Simulation summary

When Si on N's site in Ta4N5 [I4/m] (the lowest of the inequivalent sites) is calculated with RPBE on r2SCAN geometries (remark: not checked against measurements), the dissolution energy of Si with bulk Si and N$_2$ as reference states is 4.31 eV.

When a surface N atom (bonded to 2 H and Si, and to Hf of the adsorbate; donating an H bond to Cl, donating an H bond to N; level with the adsorbate-free surface's top heavy atom; one of 3 alike) beside the adsorbed product of the step N-HfCl3* + NH3 → N-HfCl2(NH2)* + HCl (earlier: HfCl4 binds at N-H and loses Cl as HCl) on Si$_3$N$_4$(0001) (β phase, NH$_2$: 6.0 nm⁻², NH: 6.0 nm⁻²) (coverage 0.67 × 10¹⁴ cm⁻²) is calculated with r2SCAN ΔSCF on r2SCAN+rVV10 geometries (remark: its lab check passed, but had no case like this; the product may have lower forms), the N 1s binding energy (referenced to the vacuum level of the adsorbate-free surface, calibrated to one measured line) is 402.13 eV, the N 1s CLS relative to the substrate component is 1.71 eV, the initial-state term of ΔE$_B$(N 1s) relative to the substrate line is 1.05 eV and the final-state relaxation term in BE(N 1s) − BE(substrate N 1s) is 0.66 eV.